ωB97M-V//PBE0-D3(BJ) gives the gas-phase reaction WF3(OH)3 → WF2(OH)3 + F a bond dissociation energy at 298 K (as an enthalpy) of 446.1 kJ/mol, a reaction Gibbs free energy at 298 K and 1 bar of 400 kJ/mol, a reaction Gibbs free energy at 500 K and 1 bar of 369 kJ/mol and a reaction Gibbs free energy at 700 K and 1 bar of 339 kJ/mol.
harmonic transition-state theory on rev-vdW-DF2 gives splitting of chemisorbed TiBr3 into adsorbed TiBr2 and a bromine adatom on Al-terminated Al3Ti(110) (remark: this method missed its lab check on barriers; the program warned about an electronic state; no saddle was found on the path) a log10 kf(200 °C) in s⁻¹ of 10.5, a log10 kf(300 °C) in s⁻¹ of 11.1 and a log10 kf(400 °C) in s⁻¹ of 11.5.